Simulation summary

a mean-field microkinetic model on r²SCAN+rVV10//rev-vdW-DF2 (worse than guessing on published processes) gives Ru(0001) surface under thermal ALD of Ru with RuCl4, O2 and H2 supplied in turn (doses: 10 Pa for 2 s then 100 Pa for 10 s then 100 Pa for 10 s, with 5 s purges) (remark: this model missed its lab check; the precursor may be bound too weakly, as this method favours another spin; self-limited growth) a net Ru growth per cycle (200 °C) of 0.17 atoms/nm².